Cd<sub>35</sub>HgSe<sub>8</sub>Te<sub>28</sub> (P-4m2)
functional: r2SCAN+rVV10
bulk modulus: 42 GPa

rock-salt YSb (Fm-3m)
functional: r2SCAN+rVV10
bulk modulus: 66 GPa
observed: bulk modulus 58 GPa

B<sub>2</sub>F<sub>6</sub>Po (P3<sub>1</sub>)
functional: HSE06
calculated bandgap energy: 2.27 eV

FeCo3Pt2 (Cmmm)
functional: r2SCAN
volume per atom: 12.8 Å^3/atom

Li<sub>3</sub>InN<sub>2</sub> (lithium indium nitride) (Ia-3)
functional: r2SCAN
density: 4.23 g/cm³
formation energy with respect to competing phases: -63 meV atom⁻¹
atomization energy per atom: 3.23 eV per atom

Ba<sub>8</sub>SnO<sub>6</sub> (barium tin oxide) (I4/mmm)
functional: r2SCAN
E<sub>f</sub>: -2.33 eV per atom

SrYSb (strontium yttrium antimonide) (P4/nmm)
functional: r2SCAN+rVV10
E<sub>f</sub>: -0.99 eV per atom

Ag<sub>2</sub>Hg<sub>2</sub>S<sub>2</sub>Se<sub>2</sub>SiTe (C2)
functional: r2SCAN
volume per atom: 25.9 Å^3/atom